Simulation summary

1. CsLiHgS2 [I-4m2, No. 119]: HSE06 calculated bandgap energy 2.22 eV
2. PbF2 [P31m, No. 157]: HSE06 calculated bandgap energy 4.45 eV; vs expt.: PbF2 (CaF2 type, Fm-3m): band gap 5.0 eV (approximate)
3. CaSc2HfO6 [R3]: r2SCAN calculated bandgap energy 5.12 eV
4. LaHBr2 [P63/mmc, No. 194]: HSE06+D3 calculated bandgap energy 4.85 eV
5. MgIn2Se4 [I-4, No. 82]: GW (G₀W₀@r2SCAN) calculated bandgap energy 2.76 eV
6. Mn2(SO4)3 [R-3, No. 148]: r2SCAN calculated bandgap energy 0.55 eV
7. KCrCl3 [C2/c, No. 15]: r2SCAN+U+rVV10 calculated bandgap energy 1.67 eV
8. RbCdAs [P4/nmm]: HSEsol calculated bandgap energy 0.72 eV
9. Ag2HgO2 [P41212, No. 92]: HSE06 calculated bandgap energy 1.46 eV
10. BaAu2SiSe4 [I222, No. 23]: r2SCAN+rVV10 calculated bandgap energy 0.90 eV
11. AcSn2Br7 [P21/m, No. 11]: HSE06 calculated bandgap energy 2.94 eV
12. SrLa4PtSi4 [Cmcm, No. 63]: r2SCAN calculated bandgap energy 0.00 eV
13. NiSnO2(OH)2 [P21]: r2SCAN+rVV10 calculated bandgap energy 1.77 eV
14. wurtzite AlP [P63mc, No. 186]: HSE06 calculated bandgap energy 2.67 eV; vs expt.: AlP (zincblende, F-43m): band gap 2.42 eV (300 K, indirect)
15. MnVO3 [Cc, No. 9]: r2SCAN+U calculated bandgap energy 0.66 eV
16. AsSeI [P21/c, No. 14]: r2SCAN+rVV10 calculated bandgap energy 1.58 eV